Computed values

AuPd2In in P4/mmm
functional: PET-MAD-S 1.6 (machine-learned potential)
E_f: -0.5 eV/atom

HfTiMoZn in No. 216
functional: PET-OMat-S (machine-learned potential)
remark: without LO-TO splitting
highest phonon wavenumber at q = 0 (without LO–TO splitting): 209 cm^-1

In3AsS2Se4 in No. 8
functional: LDA
V/N: 23 A^3/atom

Ta4WRe in No. 123
functional: PET-OMat-S (machine-learned potential)
V/N: 17 A^3/atom

ordered Mg0.2Cd0.4Zn0.4O in No. 160, under biaxial strain of -1% in the (10-10) plane
functional: HISS
V/N: 13 A^3/atom

Co4HfNbSi4 in No. 65
functional: MACE-MPA-0 (machine-learned potential)
V/N: 13 A^3/atom

In3GaN3Sb in No. 6
functional: r²SCAN
lowest zone-center optical phonon frequency (negative if imaginary): 57.76 cm^-1

MgSc2Hf in No. 123
functional: vdW-DF3-opt2
remark: without LO-TO splitting
highest phonon wavenumber at q = 0 (without LO–TO splitting): 244 cm^-1